compound	case	theory	remark	result
AlN(0001), with NH2 on three in four of the top Al atoms and NH3 on the rest	etch step *Al + *NH2 + HCl(g) → *Al-Cl + NH3(g) (HCl turning NH2 into NH3), 1.00 nm² cell	HSE06-D3(BJ)//r2SCAN+rVV10	not checked against measurements; the polar slab has an unscreened field	reaction energy from separated reactants to separated products at the most favorable site found -1.14 eV; final-state energy relative to the separated reactants (products still adsorbed) -1.07 eV
gaseous FeCl2(CO)2	name: dicarbonyldichloroiron	ωB97M-V//ωB97X-D3(BJ)	-	ΔE_relax (anion, neutral geometry → anion geometry) -0.66 eV
reconstructed clean β-Ga2O3(010) surface after adsorption of 2.9 HF molecules per nm²	1.37 nm² slab cell	r2SCAN+rVV10	a rebuilt layer, which a real surface needn't reach; from a provisional projection	mean ICOHP for H-O pairs where the added H binds to 1 O -8.99 eV; avg. H-O bond order from ICOBI, added H on 1 O 0.75
a-InGaZnO4 at a low density of 5.53 g/cm³	O atom (neighbours Ga at 1.82 Å (which has 4 O), Zn at 1.96 Å (4 O), In at 2.05 Å (5 O)), quenched sample no. 2, free of defects, convolved with a 1 eV broadening function, energies calibrated on the observed peak of ZnO	r2SCAN with a full core hole	not checked against measurements; a learned potential made the glass	O K-edge XAS peak cross-section (1st of 3 peaks) 1.05 Mb; maximum cross-section σ_max of O K-edge absorption peak 2 of 3 0.87 Mb; oxygen K-edge X-ray absorption cross section at peak 3 of 3 0.39 Mb
baddeleyite (ZrO2)	-	PBEsol (partly with r2SCAN force constants)	-	highest phonon frequency ν_max 23.8 THz; direction-averaged vLA 7.54 km s⁻¹
zinc-blende GaAs	C interstitial, charge 0, spin 1, about Cs symmetry, nucleus: As with 4 Ga at 2.42 to 2.46 Å, 4.92 Å from the atom with the most spin, mean of 2 alike	hybrid DFT (HSE06)	the isotropic part lacks core polarization; in a test radical the isotropic part was over 25% off the all-electron value	isotropic part of the ⁷⁵As hyperfine interaction 32.4 MHz; ⁷⁵As dipolar hyperfine coupling A_dip (A∥ = A_iso + 2A_dip) 5.19 MHz
dissociative attachment of a free electron to WBr4 (gas phase, products WBr3⁻ and Br)	-	ωB97M-V//ωB97X-D3(BJ)	not checked against measurements	reaction threshold energy from thermochemistry at 0 K 1.03 eV
[Y(H2O)8]³⁺(aq) + NH2OH(aq) ⇌ [Y(NH2OH)(H2O)7]³⁺(aq) + H2O	ligand, in any protonation state: hydroxylamine	PBE0-D3(BJ)/SMD//B3LYP-D4 with no outer waters	the same calculation in ωB97M-V/SMD missed its lab check; the method's mean absolute error on like measurements is 8.8 log units	lg K for complex formation at 25 °C 1.1
amorphous phase of In-Ga-Zn-O with 10:1:1 cation stoichiometry	O atom (bonded to 4 In; 3.28 Å from the defect) at interstitial H (charge +1; as a hydroxyl; nearest metals In at 2.5 Å, In at 2.7 Å, Ga at 2.7 Å, In at 2.8 Å and In at 2.9 Å)	LAK on r2SCAN geometries	such values missed their lab check; a learned potential made the glass; includes a lasting rearrangement of the glass; the sign means little, as η is near 1	C_Q (e²qQ/h) of ¹⁷O -1.61 MHz
gaseous SeOCl2	name: dichlorooxoselenium	ωB97M-V//ωB97X-D3(BJ)	-	O 2p character of the orbital vacated on vertical ionization 58 %; Cl 3p character of the orbital vacated on vertical ionization 26 %; Se 4p character of the orbital vacated on vertical ionization 7 %; Se 4s character of the orbital vacated on vertical ionization 6 %; r_rms of the orbital vacated on vertical ionisation 1.8 angstrom
AlO/Mo(321)	-	rev-vdW-DF2	-	shortest adsorbate-to-substrate Al–Mo bond distance 2.64 angstrom; shortest adsorbate-to-substrate O–Mo bond distance 2.08 angstrom; d_Al–O of the adsorbed species 1.83 angstrom
amorphous Rh65Al35	melt-quenched	LDA on PBEsol geometries	a learned potential made the glass	DOS at the Fermi level 0.84 states/(eV atom)
gas-phase reaction PCl → P + Cl	-	PBE0-D3(BJ)	-	reactant P-Cl distance to the leaving group 2.015 angstrom; total Wiberg-Mayer bond order to the dissociating ligand 1.21; compliance-based force constant of the bond that breaks 302 N/m; net Bader charge on the leaving group in the reactant -0.58 e; electronic bond dissociation energy without fragment relaxation 343 kJ/mol
3-layer stack of MoSi2N4 in AbBcBbA CaAbAaC AbBcBbA stacking	stacking sequence read from the bottom up, capital letters denote anions	r2SCAN+rVV10	not checked against measurements	layer 2 character of the conduction-band minimum (bottom layer = 1) 0.00 %; layer 3 character of the conduction-band minimum (bottom layer = 1) 50 %
amorphous phase of In-Ga-Zn-O with 1:3:2 cation stoichiometry	O atom (bonded to 2 Ga and 1 Zn; 3.54 Å from the defect) at an O vacancy holding one H (charge +1; as H on metal; the missing O was bonded to 3 Ga; nearest metals Ga at 1.7 Å, Ga at 2.0 Å, Ga at 2.2 Å, Ga at 3.5 Å and Ga at 3.5 Å)	DFT (r2SCAN)	not checked against measurements; a learned potential made the glass; without the cell's charged background, about 0.2 eV higher per unit of positive charge; with the core hole its sign may differ	ΔEB(O 1s, initial state) with respect to the pristine-film O average -0.10 eV; initial-state O 1s core-level shift (CLS) from the same atom's binding energy in the pristine structure 0.05 eV
m-HfO2	Hf-site Ca	hybrid DFT (HSE06)	-	lowest stable charge state -2 e
4H-SiC	Si-site Gd, 4H, Si(k) site, q = -1, defect concentration 1×10²⁰ cm⁻³, free-carrier scattering neglected	HSE06 (partly with r2SCAN force constants) + T-matrix and Boltzmann transport	the same calculation in r2SCAN missed its lab check on dopants that give free carriers; the defect's scattering is probably a little low; from a small supercell, whose images affect the defect strongly	average phonon-defect relaxation rate 1/τ at 2 THz, force-constant change only 0.68 ns⁻¹; average phonon-defect relaxation rate 1/τ at 3 THz, force-constant change only 4.4 ns⁻¹; average phonon-defect relaxation rate 1/τ at 4 THz, force-constant change only 26 ns⁻¹; average phonon-defect relaxation rate 1/τ at 6 THz, force-constant change only 350 ns⁻¹; average phonon-defect relaxation rate 1/τ at 8 THz, force-constant change only 120 ns⁻¹; average phonon-defect relaxation rate 1/τ at 12 THz, force-constant change only 55 ns⁻¹
bilayer of H-WSTe (S-W-Te from the bottom) on MoSe2 in AbA BcB stacking	stacking listed bottom to top, anions in uppercase, layers strained to a common in-plane lattice constant	HSE06-D3(BJ) on r2SCAN+rVV10 geometries	not checked against measurements	electrostatic potential step Δφ across the slab (vacuum above minus below) 1431.6 mV
CsCl-type ScAg	-	TASK	not checked against measurements	Fermi surface area (both spin channels included) 31.5 Å⁻²; ⟨vF⟩ 6.60 ×10⁵ m/s; N(EF) 0.615 states/(eV atom)
gas-phase dissociation TiCl(OMe)2 → Ti(OMe)2 + Cl	-	ωB97M-V//ωB97X-D3(BJ)	not checked against measurements	dissociation energy at 0 K 4.90 eV
SiH2(NEt2)2 adsorbed on hydroxylated α-Al2O3(0001), with 15.3 bridging OH per nm²	non-dissociative adsorption, θ = 0.73 nm⁻²	ωB97M-V//r2SCAN+rVV10	not checked against measurements	adsorption energy E_ads (negative = exothermic) -0.92 eV
polar orthorhombic (Pca21) HfO2 with Ba on 3.12% of the cation sites and compensating vacancies on 1.56% of the O sites	(001) film at 0% biaxial strain, one quasi-random Hf31BaO63 cell, single domain, axis 1 the long one and 3 along the polarization as counted from fluorite	r2SCAN+rVV10	not checked against measurements	elastic modulus C11 387 GPa; elastic modulus C22 379 GPa; elastic modulus C33 381 GPa; elastic modulus C23 123 GPa; elastic modulus C13 112 GPa; elastic modulus C12 144 GPa
cuprite Cu2O	copper divacancy, most stable geometry for each charge state	DD-r2SCAN	the supercell may bias an open shell's anisotropy; not checked against measurements	lowest (most negative or least positive) strain derivative of the formation energy among defect orientations, (001) biaxial tension, q = 0 29 meV/%; (dE_f/dε_∥)_max over orientations, (001) biaxial strain, tension positive, q = 0 50 meV/%; minimum ∂E_form/∂ε over orientations, uniaxial tension along [110] with lateral relaxation, charge state 0 1 meV/%; highest slope of formation energy vs. tensile strain among defect orientations, uniaxial stress along [110], charge 0 28 meV/%
otherwise H-covered Si(001)-2×1	reaction AsH2* + H* → AsH* + H2(g) (elimination from an adsorbed fragment; the group's H leaves with the other site's H) at neighbouring atoms of two dimers in one row (Si-AsH2 and Si-H), 2.36 nm² cell	r2SCAN+rVV10	its electronic state is in doubt; the saddle may be that of another motion	zero-point energy difference between transition state and initial state -0.09 eV